Simulation summary

Ga1 In1 O8 Sb2 (space group P1̄) by MACE-MPA-0 (machine-learned potential) → Debye temperature derived from elastic moduli 522.6 K
F6 Li1 Rb1 Te1 (space group P312) by HSE06 hybrid DFT → E_f -2.51 eV atom⁻¹
CdSc2SeTe3 (space group P1) by PET-OMat-S (machine-learned potential) (remark: without LO-TO splitting) → highest optical phonon frequency at Γ 262 cm⁻¹
Mg1 Sc2 Zr1 (space group P4/mmm) by MACE-MPA-0 (machine-learned potential) → modulus of rigidity (Hill average) 31.59 GPa, Hill Young's modulus EH 78.60 GPa, C11 117.7 GPa, C12 3.61 GPa, C13 42.90 GPa, C33 55.25 GPa
Pd7Ga (space group Fm-3m), on the lattice of Pd7Sn by PBEsol+DMFT → largest long-lived d-shell local moment in the paramagnetic state 0.093 μ_B, largest instantaneous d-shell moment m_inst 0.720 μ_B, quasi-particle mass in units of the bare band mass 1.190
HfVAl6 (space group P4/mmm) by PET-MAD-S 1.6 (machine-learned potential) → mean atomic volume 15.7 Å³ per atom
Fe2 O4 Pb1 (space group Fd3̄m) by GGA-PBEsol (remark: not the ground state) → spin polarization around the Fermi energy -36.34 %, modulus of rigidity (Hill average) 18.13 GPa, Hill Young's modulus EH 52.04 GPa, C11 161.0 GPa, C12 121.1 GPa, C44 17.02 GPa
Ag1 Cu1 Ga3 La1 (space group P6̄m2) by PET-MAD-S 1.6 (machine-learned potential) → C44 34.92 GPa, Poisson's ratio (Hill) 0.282, speed of sound (longitudinal, polycrystalline) 3.876 km s⁻¹, transverse wave speed cT in a polycrystalline solid 2.136 km s⁻¹, Debye temperature derived from elastic moduli 267.8 K
As2 Na4 Zn1 (space group R3̄m), -2.4% biaxial strain in the (0001) plane by WC → mean atomic volume 25.7 Å³ per atom
Li2 Na1 Sb1 (space group R3m) by DFT-LDA → me* 0.14 mₑ
N3 Sc4 (space group Pm3̄m) by PET-MAD-S 1.6 (machine-learned potential) (remark: without LO-TO splitting) → highest optical phonon frequency at Γ 484 cm⁻¹
CsCl-type YZn by GGA-PBEsol (remark: without LO-TO splitting) → highest optical phonon frequency at Γ 148 cm⁻¹
H6 K2 Sn1 (space group Fm3̄m) by GGA-PBEsol → mean atomic volume 14.6 Å³ per atom
Cu4 Zn1 Zr1 (space group F4̄3m), on the lattice of ZrAuCu4 by r2SCAN meta-GGA → softest optical mode frequency at q = 0 (negative if unstable) 101.8 cm⁻¹
F1 O3 Se1 Y1 (space group P2₁/m) by G0W0+BSE → binding energy of the lowest zero-momentum exciton 1.579 eV, lowest optically allowed excitonic transition energy 5.160 eV, n_BSE(589 nm) 1.756
As2 B3 In1 Sb2 (space group Amm2) by TM → mean atomic volume 18.7 Å³ per atom